Task: estimate the DFT-PBEsol result for Ag₂PbSnS₄ (space group C2/m).
Answer: formation enthalpy -0.30 eV atom⁻¹

Task: estimate the DFT-PBE result for W₂In₂PC (space group Amm2) (cell parameters taken from W₂In₂BC) (remark: doubtful: the k-mesh, or the interpolation on it, may be too coarse).
Answer: average DOS within approximately ±0.2 eV of the Fermi level 0.457 states/eV per atom

Task: estimate the PET-OMat-S (machine-learned potential) result for PtPdSi₂ (space group P2₁/m) ((010) biaxial strain, ε = -2%).
Answer: strain energy 7.734 meV per atom and average in-plane stress (tensile positive) -4.095 GPa

Q: What does PBE0 give for Sn₅O₆ (space group P2₁/c) (+3.6% uniaxial strain parallel to [001])?
A: The calculated electronic band gap is 3.06 eV.

Task: estimate the DFT-PBEsol result for ordered Si₀.₅Sn₀.₅ (space group P6₃mc) (P63mc configuration 1 prior to optimization).
Answer: D_calc 4.529 g/cm3, average distance from each atom to its closest neighbor 2.592 Å, lattice constant a 4.236 Å, lattice parameter c 20.78 Å and shortest Sn nearest-neighbor distance 2.591 Å

Task: estimate the DFT-PBEsol result for Be₃ZnS₂Se₂ (space group R3m).
Answer: lattice constant a 3.614 Å, lattice parameter c 35.71 Å, D_calc 3.878 g/cm3 and average distance from each atom to its closest neighbor 2.165 Å

Q: What does PET-OMat-S (machine-learned potential) give for Ti2MnFe (space group P4/mmm) (remark: without LO-TO splitting)?
A: The maximum zone-center phonon frequency (no LO-TO splitting) is 335 1/cm.

Q: What does SevenNet-l3i5 (machine-learned potential) give for Ba₃TaTi₂O₉ (space group P4/mmm)?
A: The C44 is 89.85 GPa.